{"formula": "BaAgSb", "sg": "P-6m2", "xc": "r2SCAN+rVV10", "energy spacing of the two uppermost valence bands [eV]": 0.00}
{"formula": "trifluorosulfonium tetrafluoroborate", "sg": "Pnma", "xc": "r2SCAN+rVV10", "energy spacing of the two uppermost valence bands [eV]": 0.00}
{"formula": "K3MgIn3Br8", "sg": "R-3m", "xc": "r2SCAN+rVV10", "energy spacing of the two uppermost valence bands [eV]": 0.04}
{"formula": "Pb2Zr3S8", "sg": "C2/m", "xc": "r2SCAN+rVV10", "energy spacing of the two uppermost valence bands [eV]": 0.41}